the reaction Mo((CH3)3CN)(N(CH3)2)2* → Mo(N(CH3)2)2* + (CH3)3CN* on Si-terminated hexagonal MoSi2(10-11) was studied in optB88-vdW//rev-vdW-DF2 (remark: this method puts whole depositions too far uphill), where its surface reaction energy ΔE, each adsorbate in its own cell equals -0.87 eV.
the reaction cyclo[CH(O)CHCHCHCHCH]* → cyclo[CCHCH(O)CHCHCH]* + H* on Ru(10-15) was studied in r2SCAN+rVV10//rev-vdW-DF2 (remark: not checked against measurements), where its surface reaction energy ΔE, each adsorbate in its own cell equals -0.06 eV.
the reaction C2* → 2 C* on Si-terminated C49-TiSi2(021) (axes a < c < b) was studied in rev-vdW-DF2 (remark: not checked against measurements), where its surface reaction energy ΔE, each adsorbate in its own cell equals -0.84 eV.
the reaction Hf(N(CH3)2)* → Hf* + N(CH3)2* on Si-terminated HfSi(210) (axes b < c < a) was studied in optB88-vdW//rev-vdW-DF2 (remark: this method puts whole depositions too far uphill), where its surface reaction energy ΔE, each adsorbate in its own cell equals 1.01 eV.